PET-OMat-S (machine-learned potential) predicts that Mg6BiSbN [F-43m] (+2% biaxial strain in the (001) plane) has a strain energy Es of 1.874 meV per atom and a mean in-plane normal stress in the tension-positive convention of 0.741 GPa.
DFT (r2SCAN) predicts that Cd5Zn2Se2Te5 [R3m] (+2.4% uniaxial strain parallel to [0001]) has a strain energy Es of 3.344 meV per atom and a tension-positive uniaxial stress of 1.507 GPa.